Simulation summary

Ni3Si (I4/mmm, #139), neutral vacancy on the nickel sublattice (VNi) (site 1 of 3), supercell of 32 atoms, under nickel-rich conditions
functional: DFT (PBEsol)
formation energy: 1.52 eV

Co8Ti (I4/mmm, #139)
functional: r2SCAN meta-GGA
remark: doubtful
electronic DOS in a window of about ±0.4 eV centered on the Fermi energy: 0.818 states/eV per atom
spin polarization P close to the Fermi level: -69.01 %
maximum local spin moment: 1.689 μ_B

CuRh2W (I4/mmm, #139)
functional: PET-OMAD-S (machine-learned potential)
formation energy per atom: -0.15 eV per atom

Mo5Al3 (I4/mcm)
functional: EAM (force field)
compression modulus: 195 GPa

AlSiCN(11-20) surface (P3m1, #156), thickness t = 7.7 Å
functional: r2SCAN meta-GGA
electron affinity (EA): 3.06 eV

CoNi2AgAl4 (P4/mmm), neutral Ag vacancy, 32-atom cell, from the pure elements
functional: MACE-MPA-0 (machine-learned potential)
formation energy: 0.09 eV

ZnZr2Y (P4mm, #99), neutral vacancy on the yttrium sublattice (VY), calculated in a cell of 32 atoms
functional: r2SCAN meta-GGA
mean outward NN displacement Δr around the defect: -0.064 angstrom
maximum displacement of a host atom from its unrelaxed position: 0.360 angstrom

ordered PdTeSe0.5S0.5 (P3m1, #156), sheet, 2 ML
functional: DFT-LDA
computed band gap E_g: 0.00 eV

elpasolite LaNaCs2Cl6, substitutional potassium impurity at the sodium site (KNa), 1 in every 4 substituted
functional: MACE-MPA-0+D3(BJ) (machine-learned potential)
substitutional energy: 0.19 eV

Ge6SnSe8, neutral Se vacancy (next to 2 Ge and 1 Sn) in a sheet, 30-atom cell
functional: DFT-LDA
electron affinity (EA): 4.62 eV

Mg3Y3Hg3Tl2In (Imm2)
functional: PET-MAD-S 1.6 (machine-learned potential)
polycrystalline transverse sound velocity: 1.224 km s⁻¹
elastic Debye temperature θ_D: 143.6 K

TaAu2Cu, (110) film, about 8 Å thick
functional: TM
work function Φ: 4.61 eV

ScGeSe (P4/nmm, #129)
functional: r2SCAN meta-GGA
formation energy per atom: -1.19 eV per atom

CoFe7 (I4/mmm, #139), neutral vacancy on the iron sublattice (VFe) (site 1 of 3), supercell of 32 atoms, under cobalt-rich conditions
functional: r2SCAN meta-GGA
formation energy: 1.68 eV

CuNi4(110) surface (I4/m, #87), thickness t = 7.8 Å
functional: vdW-DF-cx
work function Φ: 4.16 eV

MgHfCu4 (F-43m), Co substituting for Cu, 1 in 16
functional: r2SCAN meta-GGA
a: 6.957 angstrom
average of the 6 shortest interatomic distances from the doping site: 2.462 angstrom
relative change in volume per atom: -0.702 %

ZnNi5Pt6 (Immm, #71)
functional: PET-OMat-S (machine-learned potential)
volume per atom: 13.5 Å^3/atom

SrGe2I6, sheet
functional: GAM
electron affinity (EA): 3.48 eV

Cu2GeS3 (Imm2, #44), substitutional silicon impurity at the copper site (SiCu), dopant: Si, 25%
functional: r²SCAN+rVV10
electronic DOS in a window of about ±0.4 eV centered on the Fermi energy: 0.293 states/eV per atom

SnAg5Mg4(110) surface (P4/mmm, #123), thickness t = 4.8 Å
functional: r2SCAN meta-GGA
work function Φ: 3.94 eV

AgPdPtMg (Pmmm, #47), neutral silver-on-platinum antisite (AgPt), 32-atom supercell, elemental reference states
functional: r²SCAN-L
remark: doubtful: it includes the strain energy of another functional's geometry
formation energy: 0.47 eV

Al3GaIn2N6 (Pm, #6), neutral nitrogen interstitial (N_i), calculated in a cell of 24 atoms
functional: B3PW91
computed width of the largest electronic gap close to E_F: 2.091 eV
computed HOMO-LUMO gap: 2.091 eV
cell spin magnetic moment: 1 μ_B
maximum local spin moment: 0.488 μ_B

YFeF6, Co substituting for Fe in a sheet, 25% Co
functional: r2SCAN meta-GGA
cell spin magnetic moment: 19 μ_B
maximum local spin moment: 4.187 μ_B

LiCN4H2O, sheet
functional: r²SCAN+D4
IP: 5.94 eV